Calculated properties

According to r²SCAN with semicore states, the 54 Zn atoms in a-InZnO (In:Zn = 1:3) (non-defective cell, melt-quench realization 4) (remark: such values missed their lab check; a learned potential made the glass) has a mean absolute ⁶⁷Zn quadrupolar coupling constant C_Q over all sites of 21.5 MHz, an average absolute ⁶⁷Zn NQCC (C_Q) across the 45 sites bonded to 4 O atoms of 21.4 MHz and an average absolute ⁶⁷Zn NQCC (C_Q) across the 8 sites bonded to 5 O atoms of 18.0 MHz. According to DFT-LDA, BaTiO3 (perovskite, 8 f.u.) with 1 Sc-for-Ti and 1 Ta-for-Ti substitutions (most favorable arrangement found, cell and ions relaxed, space group Cm (No. 8), referred to pseudo-cubic axes a ≤ b ≤ c) (remark: not checked against measurements; includes local shifts around the defects) has an average polar displacement of Ti along a of 0.055 Å, a mean polar off-centring of titanium along the b axis of 0.055 Å and a mean polar displacement Δ_Ti along c of 0.123 Å. According to r2SCAN meta-GGA, a Ga atom (bonded to 4 O; 3.67 Å from the defect) at an O vacancy holding one H (charge +1; as H on metal; the missing O was bonded to 4 Ga; nearest metals Ga at 1.8 Å, Ga at 2.1 Å, Ga at 2.2 Å, Ga at 2.3 Å and Ga at 3.4 Å) in amorphous Ga2O3 (remark: not checked against measurements; a learned potential made the glass; without the cell's charged background, about 0.2 eV higher per unit of positive charge; with the core hole its sign may differ) has a Ga 1s BE shift (initial state only) vs. mean Ga BE of the defect-free film of 0.37 eV and an initial-state gallium 1s core-electron binding energy minus that of the same atom without the defect of 0.19 eV. At the r²SCAN+rVV10 level, H-adsorbed bixbyite-phase In2O3(111) (surface density 13.5 H nm⁻², no preadsorbed species) (1.78 nm² slab cell) (remark: a rebuilt layer, which a real surface needn't reach; electrons probably enter the slab's conduction band, so it's sensitive to the cell and method) shows an initial mean Bader charge of surface In later bonded to 1 added H of 1.90 e, a mean Bader charge of surface In bonded to 1 added H, after modification of 1.76 e, a starting mean length of the surviving In–O back bonds at surface In to which 1 added H will be bonded of 2.158 Å and a post-modification average In–O back-bond distance (unbroken bonds) at surface In sites with 1 added H of 2.206 Å. According to B3LYP-D4/C-PCM with 12 explicit outer waters, [Zn(H2PO4)2(H2O)3] in water (trigonal bipyramidal, singlet, ligand bound by 2 phosphoryl O, protonated at phosphoryl O ×4; ligand, in any protonation state: phosphate) has a mean Zn–O_phosphoryl distance of 2.005 Å, a mean Zn–O(water) bond distance of 2.115 Å, a no. of H-bonds donated to outer H₂O of 7 and a n_HB accepted from outer-shell waters of 7. According to r²SCAN+rVV10//rev-vdW-DF2, the reaction Ir(CH2CHCHCH2)(Cp)* + H* → Ir(CH2CHCHCH2)* + CpH* on Ir(211) (remark: the same calculation in rev-vdW-DF2 missed its lab check; the barrier may be far too high, as the path may not begin at the reactant's lowest pose; DFT didn't follow the whole path) has an E_act vs. separately adsorbed reactants of 2.59 eV. According to r²SCAN+rVV10//rev-vdW-DF2, the reaction MoCl* + H* → Mo* + HCl* on Si-terminated hexagonal MoSi2(10-11) (remark: the same calculation in rev-vdW-DF2 missed its lab check; the saddle is mainly another motion than the bond's breaking; the top lies below the separated reactants or products) has an E_act vs. separately adsorbed reactants of 2.56 eV. At the ωB97X-D3(BJ) level, gaseous IrCp(C4H6)⁺ (doublet, cation of: (butadiene)(cyclopentadienyl)iridium) shows a shortest center-to-ligand Ir-C distance of 2.150 Å, a max. central atom-ligand distance d(Ir-C) of 2.225 Å and a C4H6-Ir-Cp angle of 163 degrees. At the r2SCAN meta-GGA level, an O atom (neighbours In at 2.13 Å (which has 5 O), In at 2.21 Å (5 O), In at 2.23 Å (6 O), In at 2.27 Å (6 O); 2.52 Å from the defect) at interstitial H (charge -1; as H on metal; nearest metals Zn at 1.5 Å, In at 2.0 Å, In at 3.3 Å, Zn at 3.6 Å and In at 3.7 Å) in amorphous In-Ga-Zn-O (In:Ga:Zn = 1:1:2) (remark: not checked against measurements; a learned potential made the glass; usually not the lowest form at this charge; includes a lasting rearrangement of the glass; without the cell's charged background, about 0.2 eV higher per unit of positive charge; with the core hole its sign may differ) shows an O 1s BE shift (initial state only) vs. mean O BE of the defect-free film of -0.56 eV and an initial-state oxygen 1s core-electron binding energy minus that of the same atom without the defect of -0.62 eV. At the HSE06-D3(BJ)//r²SCAN+rVV10 with a ωB97M-V cluster correction level, the reaction SiH2Cl2(g) → SiHCl2* + H* (dissociative adsorption; SiHCl2 goes to the Ge atom and H to the Si atom) at two bonded surface atoms (bare Si and bare Ge) on Si(110) with H termination away from the reaction site (in-plane supercell area 1.25 nm²) (remark: not checked against measurements) shows an energy of adsorption before reaction, with negative values for bound states of -0.49 eV and a ΔE_rxn from the separated reactants to the product of -2.27 eV. At the ωB97M-V without VV10//ωB97X-D3(BJ) level, gaseous Ga(vinyl)2 (name: divinylgallium) (remark: not checked against measurements) shows an isotropic static electronic polarizability of 13.3 Å^3. At the RPBE level, In (indium) (I4/mmm) (body-centred tetragonal structure, in tension along [001], other stresses relaxed) (remark: in r2SCAN the structure is unstable, or nearly so, even before it's strained) shows a true tensile stress σ at ε = 1% of 0.01 GPa, a true tensile stress σ at ε = 2.5% of 0.02 GPa, a true tensile stress σ at ε = 5% of 0.12 GPa, a true tensile stress σ at ε = 7.5% of 0.36 GPa, a true tensile stress σ at ε = 10% of 0.67 GPa and a true tensile stress σ at ε = 12.5% of 1.04 GPa. According to r²SCAN+rVV10, perovskite SrHfO3 with 1 Sc for Hf and 1 interstitial H in 8 formula units (lowest arrangement found, stress-free, space group P1) (remark: not checked against measurements) has a fractional contribution of oxygen to the valence band edge of 0.93, a Hf weight at the conduction band minimum (CBM) of 0.79, a Sr weight at the conduction band minimum (CBM) of 0.10, an O weight at the conduction band minimum (CBM) of 0.06 and a Sc weight at the conduction band minimum (CBM) of 0.05. According to HSE06 hybrid DFT, Al on Si's site next to Au on Si's site in diamond cubic Si (Fd-3m) (net spin 1 μB at charge +1 and 2 μB at charge 0) (remark: the spin is unsure; such energies were too low in their lab check) has an E_em^vert (e⁻ capture, initial q = +1) of 0.91 eV, a vertical photoionization energy for electron emission from charge state 0 of 1.06 eV, a vertical luminescence energy for valence-band hole capture, initial defect charge 0 of 0.08 eV and a vertical photoionisation energy for hole release from charge state +1 of 0.23 eV. At the r²SCAN molecular dynamics level, one impact of a neutral 25 eV Ar atom on rearranged form of amorphous SiO2 with F (incident along the normal, on a line that passes 0.81 Å from F at the top and 1.47 Å from Si 1.3 Å below the top, slab at 0 K, depths below the host's highest atom, negative above it) (remark: the total energy wasn't well conserved; one trajectory, not a mean; a learned potential made the glass) shows a kinetic energy of the projectile at t = 37.2 fs of 9.88 eV, a kinetic energy of the projectile at t = 47.2 fs of 9.89 eV, a kinetic energy of the projectile at t = 98.4 fs of 2.82 eV, a kinetic energy of the projectile at t = 235.2 fs of 1.05 eV, a kinetic energy of the projectile at t = 352 fs of 1.04 eV and a kinetic energy of the projectile at t = 522.2 fs of 0.76 eV. At the rev-vdW-DF2 with HSE06 band edges level, a copper-on-tantalum substitution (CuTa) in Ta3N5 (tantalum(V) nitride) (Cmcm) (Wyckoff position 8f, coordinated by 6 N at 2.09 Å on average, all Δμ = 0) (remark: not checked against measurements) shows a defect formation enthalpy with the Fermi energy at midgap of 7.50 eV and an equilibrium charge state for a mid-gap Fermi level of 2 e. According to optB88-vdW//rev-vdW-DF2, the reaction Ti(CH3CH(CH3)O)3(CH3C(CH3)O)* → Ti(CH3CH(CH3)O)3* + CH3C(CH3)O* on Al-terminated Al3Ti(110) (remark: this method puts whole depositions too far uphill) has a reaction energy for separately adsorbed reactants and products of 0.63 eV. According to r²SCAN+rVV10, H2O adsorbed on a full inhibitor layer of hexafluoroacetylacetone (enol) (bound by Hhfac → C5HO2F6* + ½ H2; 2.5 per nm²) on clean Ru(0001) (in-plane cell area 1.57 nm²) (remark: includes a rearrangement of the surface) has a minimum O(molecule)–Ru(surface) distance of 2.16 Å, a minimum H(molecule)–O(surface) distance of 1.57 Å, a minimum H(molecule)–F(surface) distance of 2.14 Å, a maximum O-H bond elongation upon adsorption of 5 % and a net charge of the adsorbed molecule by Bader charge analysis of 0.09 e. At the RPBE//r²SCAN+rVV10 level, the reaction ZrH2* + F* + H2(g) → ZrH3* + HF(g) at a top Zr atom (originally bonded to already come out onto the surface, 6.4 Å from its site, and has 6 F) on fluorinated (-111) facet of m-ZrO2 carrying 18.0 F per square nanometre (restructured surface, 1.33 nm² supercell) (remark: not checked against measurements; includes a rearrangement of the surface; the surface has many rebuilt forms, and lower ones may exist; the surface is metastable, as it has a lower form) shows an energy change on ligand uptake of 1.34 eV. At the rev-vdW-DF2 level, an ordered monolayer of the thiol C8H18S (R-SH → RS* + H*, R = octyl, H* on a surface anion) on alpha-phase Al2O3 with a clean exposed (0001) plane (3.41 molecules per square nanometre, with 2 in the computational cell) (remark: this kind of calculation missed its lab check) shows a z_max(molecules) − z_max(uncoated surface), excluding H atoms of 8.6 Å. According to r2SCAN meta-GGA, an O atom (bonded to 2 In, 1 Ga and 1 Zn; 2.74 Å from the defect) at an O vacancy holding two H (charge +2; as one H on metal and a hydroxyl; the missing O was bonded to 3 In and 1 Ga; nearest metals In at 2.2 Å, In at 2.2 Å, In at 2.3 Å, Ga at 2.4 Å and In at 3.1 Å) in amorphous In-Ga-Zn-O (In:Ga:Zn = 4:1:1) (remark: not checked against measurements; a learned potential made the glass; without the cell's charged background, about 0.2 eV higher per unit of positive charge; with the core hole its sign may differ) has an O 1s BE shift (initial state only) vs. mean O BE of the defect-free film of 0.64 eV and an initial-state oxygen 1s core-electron binding energy minus that of the same atom without the defect of 0.65 eV. According to HISS, O-vacancy defect near the interface of an amorphous SiO2 film on amorphous InGaZnO4 (at a depth of 6.4 Å in amorphous InGaZnO4 from interface 1, with 1 Ga, 1 In and 1 Zn nearest neighbors) (remark: one site in one model; shallow levels aren't counted; a nearby site is lower; a lower state of another sort isn't counted; a lower structure may be missing) has a thermodynamically stable charge state with E_F at the valence band maximum of amorphous InGaZnO4 of 2 e and a stable charge state at the CBM of amorphous InGaZnO4 of 0.00 e. At the r²SCAN-D4//ωB97X-D3(BJ) level, gaseous MoO(NH2) (name: amidooxomolybdenum) (remark: not checked against measurements) shows a VIE of 7.82 eV, an adiabatic ionization energy (AIE) of 7.72 eV, a vertical electron affinity (VEA) of 0.59 eV, an adiabatic electron affinity of 0.65 eV and an anion VDE of 0.63 eV. According to HSE06 (partly with r²SCAN force constants) + T-matrix and Boltzmann transport, Pt on Al's site in wurtzite AlN (P63mc) (neutral, 3 unpaired electrons, 1e20 defects/cm³) (remark: the same calculation in r2SCAN missed its lab check; leaves out scattering by the defect's spin or reorientation) has an average defect scattering rate of 2 THz phonons from the force-constant difference alone of 0.32 ns⁻¹, an average defect scattering rate of 3 THz phonons from the force-constant difference alone of 2.1 ns⁻¹, an average defect scattering rate of 4 THz phonons from the force-constant difference alone of 12 ns⁻¹, an average defect scattering rate of 6 THz phonons from the force-constant difference alone of 190 ns⁻¹, an average defect scattering rate of 8 THz phonons from the force-constant difference alone of 88 ns⁻¹ and an average defect scattering rate of 12 THz phonons from the force-constant difference alone of 76 ns⁻¹. At the r2SCAN meta-GGA level, a Ga atom (bonded to 6 O; 2.80 Å from the defect) at interstitial H (charge -1; as a hydroxyl; nearest metals Zn at 2.5 Å, Ga at 2.8 Å, In at 2.9 Å, Zn at 3.0 Å and Ga at 3.1 Å) in InGaZnO4 (amorphous, quench rate = 270 K/ps) (remark: such values missed their lab check; a learned potential made the glass; metals trap two of the electrons, and in HSE06 such forms are almost never as stable as charge +1; includes a lasting rearrangement of the glass) shows a C_Q(⁷¹Ga) of -20.7 MHz and an electric-field-gradient (EFG) asymmetry η of 0.41. According to DFT (PBEsol), Cd on Ti's site in C54 TiSi2 (Fddd) (remark: not checked against measurements) has a hydrostatic strain-induced shift in formation energy at ΔV/V = -1.5% of 110 meV, a hydrostatic strain-induced shift in formation energy at ΔV/V = +1.5% of -111 meV, a strain-induced change in formation energy, (001) biaxial strain of -2% of 132 meV, a strain-induced change in formation energy, (001) biaxial strain of +2% of -228 meV, a change in defect formation energy at -1% strain under uniaxial stress along [100] of 10 meV and a change in defect formation energy at +1% strain under uniaxial stress along [100] of -19 meV. According to r²SCAN+rVV10, the reaction MoO2Cl2 → MoO2Cl* + Cl* (dissociative adsorption) on clean Cu(110) (in-plane supercell area 1.08 nm²) (remark: not checked against measurements) has an energy of adsorption before reaction, with negative values for bound states of -2.80 eV and a ΔE_rxn from the separated reactants to the product of -2.93 eV. At the r²SCAN+rVV10 level, an S atom (bonded to H and C, and to Hf of the surface) of intact adsorbed BuSH on am-HfO2 with a surface OH concentration of 6.7 per nm² (coverage 0.84 × 10¹⁴ cm⁻²) (remark: one small patch, and a learned potential made the glass) shows an internuclear distance of the sulfur-hydrogen bond of 1.35 Å, an internuclear distance of the sulfur-carbon bond of 1.83 Å, an adsorbate–substrate bond distance d(S–Hf) of 2.99 Å and a Δz above the uppermost heavy atom of the adsorbate-free surface of -1.0 Å. According to DFT-LDA, As-doped wurtzite Al0.67Sc0.33N (4.17% anion substitution) (0 GPa, Al32Sc16N46As2 quasirandom supercell, single configuration, one polar domain) (remark: the same calculation in r2SCAN+rVV10 missed its lab check) has a piezoelectric strain constant d33 of 16.5 pm/V, a piezoelectric strain constant d31 of -6.0 pm/V, a piezoelectric strain constant d15 of -3.2 pm/V and a d33,f piezo coefficient of a clamped thin film (c-axis direction) of 9.85 pm/V. According to harmonic transition-state theory on RPBE//rev-vdW-DF2, the reaction MoCp(CO)2(NO)* → MoCp(CO)(NO)* + CO* on Mo(110) precovered with 11.4 H per nm² (slab cell with a surface area of 1.75 nm²) (remark: an adsorbed state may be short-lived; the barrier may be too high, as the path starts above the reactants' lowest state; may be too fast, as any rise to the separated fragments isn't counted) has a log10 of the rate constant of the forward reaction in s⁻¹ at 200 °C of -0.1, a log10 of the rate constant of the forward reaction in s⁻¹ at 300 °C of 2.2 and a log10 of the rate constant of the forward reaction in s⁻¹ at 400 °C of 3.8. At the scalar-relativistic r²SCAN level, an isolated Nb⁰–Ta⁰ atom pair (lowest-energy state found, separate α and β spatial orbitals) shows a total spin squared ⟨S²⟩ at an interatomic distance of 0.8 Å of 0.00, a total spin squared ⟨S²⟩ at an interatomic distance of 0.9 Å of 0.00, a total spin squared ⟨S²⟩ at an interatomic distance of 1 Å of 0.00, a total spin squared ⟨S²⟩ at an interatomic distance of 1.1 Å of 0.00, a total spin squared ⟨S²⟩ at an interatomic distance of 1.2 Å of 0.00 and a total spin squared ⟨S²⟩ at an interatomic distance of 1.3 Å of 0.00. According to PBE0-D3(BJ), the gas-phase reaction SnCl2(NMe2)2 → SnCl2(NMe2) + NMe2 has an interatomic distance from tin to the nitrogen atom of the leaving ligand in the reactant of 1.998 Å, a cumulative Wiberg-Mayer bond order of the leaving ligand to the remaining fragment of 0.83, a k_rel (relaxed force constant) of the bond undergoing dissociation of 279 N/m, a QTAIM charge of the leaving ligand in the reactant of -0.47 e and an unrelaxed electronic dissociation energy of 258 kJ/mol.